When V2In2N (R-3m) is calculated with r2SCAN meta-GGA, the G is 47 GPa and the modulus of elasticity in tension is 124 GPa.
We ran r2SCAN meta-GGA on CoNi8Cu6 (I4/m) and found that its G is 80 GPa and its modulus of elasticity in tension is 211 GPa.
We ran r2SCAN+rVV10 on In4Se5S (I-4m2) and found that its G is 18 GPa and its modulus of elasticity in tension is 48 GPa.
We ran r2SCAN+rVV10 on HfSnO3 (R-3) and found that its G is 25 GPa and its modulus of elasticity in tension is 63 GPa.
When Be31ZnC16 (I-43m) is calculated with r2SCAN meta-GGA, the G is 223 GPa and the modulus of elasticity in tension is 491 GPa.
We ran r2SCAN+rVV10 on WMoSe4 (Pm) and found that its G is 35 GPa and its modulus of elasticity in tension is 85 GPa.
When CoTcN2 (P-6m2) is calculated with r2SCAN meta-GGA, the G is 114 GPa and the modulus of elasticity in tension is 298 GPa.
We ran r2SCAN meta-GGA on Zr4Co7Si6 (Im-3m) and found that its G is 125 GPa and its modulus of elasticity in tension is 308 GPa.
When orthorhombic SrZrO3 (Pnma) is calculated with r2SCAN meta-GGA, the G is 90 GPa and the modulus of elasticity in tension is 227 GPa. Measurements on it find a Young's modulus of 169.5 GPa (perovskite, ceramic, pressureless sintered, nanoindentation).
When Gd3Ir2Te (Pmn2_1) is calculated with r2SCAN+rVV10, the G is 35 GPa and the modulus of elasticity in tension is 93 GPa.
We ran r2SCAN+rVV10 on Mg(BF4)2 (C2/m) and found that its G is 24 GPa and its modulus of elasticity in tension is 54 GPa.
When AuZnAl (F-43m) is calculated with r2SCAN meta-GGA, the G is 18 GPa and the modulus of elasticity in tension is 52 GPa.
We ran r2SCAN meta-GGA on Rh2ZnGe (Fm-3m) and found that its G is 66 GPa and its modulus of elasticity in tension is 180 GPa.
We ran r2SCAN meta-GGA on LiTi3O2 (P6_3/mmc) and found that its G is 70 GPa and its modulus of elasticity in tension is 178 GPa.
We ran DFT-LDA on SrCa2Be2ZnSi3 (Cmcm) and found that its G is 50 GPa and its modulus of elasticity in tension is 120 GPa.
We ran r2SCAN meta-GGA on ZnO (Immm) and found that its G is 45 GPa and its modulus of elasticity in tension is 124 GPa. Measurements on ZnO (P63mc) find a shear modulus of 45.5 GPa (298 K, isotropic average from single-crystal elastic constants) and a Young's modulus of 129 GPa (approximate, value used for microwire).